First-principles data

We ran HSE03 on the (100) surface of Hf2TaNbGe2 (space group Immm) (7.6 Å film) (remark: doubtful: it includes the strain energy of another functional's geometry) and found that its surface energy σ is 2.52 J/m2.
When the (001) face of lanthanum vanadate (space group I41/a) (11.9 Å thin film) is calculated with DFT-HSE06, the surface energy σ is 0.61 J/m2.
When the (010) face of AgAl3 (space group Pmmn) (4.0 Å thin film) is calculated with DFT-PBEsol, the surface energy σ is 1.21 J/m2.
When the (110) surface of TiNiCuAl (space group F-43m) (8.3 Å film) is calculated with r²SCAN+rVV10 (remark: doubtful: it includes the strain energy of another functional's geometry), the surface energy σ is 2.27 J/m2.
When the (10-11) face of Ni2Pd2Zn3 (space group R-3m) (7.0 Å thin film) is calculated with DFT-HSE06 (remark: doubtful: it includes the strain energy of another functional's geometry), the surface energy σ is 1.50 J/m2.
When the (110) face of AgGaSr2 (space group P4/mmm) (13.5 Å thin film) is calculated with DFT-r2SCAN, the surface energy σ is 0.54 J/m2.
When the (110) surface of La2Ni3 (space group Cmce) (8.8 Å film) is calculated with vdW-DF (remark: doubtful: it includes the strain energy of another functional's geometry), the surface energy σ is 1.24 J/m2.
We ran DFT-PBEsol on the (110) face of F6Fr3Ir (space group Fm-3m) (13.6 Å thin film) (remark: doubtful: the cells may differ in a second way, such as a distortion that only some of them made, so their differences needn't come from the stated change) and found that its surface energy σ is 0.16 J/m2.
When the (11-20) face of AsAuSr (space group P-6m2) (4.4 Å thin film) is calculated with DFT-HSE06 (remark: doubtful: it includes the strain energy of another functional's geometry), the surface energy σ is 0.77 J/m2.
When the (010) face of Al2GaHf3PdRh2 (space group Amm2) (18.6 Å thin film) is calculated with DFT (LDA) (remark: doubtful: it includes the strain energy of another functional's geometry), the surface energy σ is 2.48 J/m2.
When the (11-20) face of C3Nb2VW (space group R3m) (4.6 Å thin film) is calculated with DFT-r2SCAN, the surface energy σ is 3.01 J/m2.
We ran PET-OMat-S (machine-learned potential) on the (100) surface of VNiSi (space group Pnma) (8.9 Å film) and found that its surface energy σ is 2.92 J/m2.
When the (100) face of AlCuNi2 (space group I4/mmm) (5.6 Å thin film) is calculated with r²SCAN+rVV10, the surface energy σ is 2.47 J/m2.
We ran HSE12 on the (10-10) face of Al3PtSi2Y3 (space group P-62m) (17.8 Å thin film) (remark: doubtful: it includes the strain energy of another functional's geometry) and found that its surface energy σ is 1.18 J/m2.
We ran PET-MAD-S 1.6 (machine-learned potential) on the (100) face of La4Se3Sn (space group I4/mmm) (9.2 Å thin film) and found that its surface energy σ is 0.55 J/m2.
When the (100) face of Ag2CuSnTe4 (space group I-42m) (9.2 Å thin film) is calculated with HISS (remark: doubtful: it includes the strain energy of another functional's geometry), the surface energy σ is 0.46 J/m2.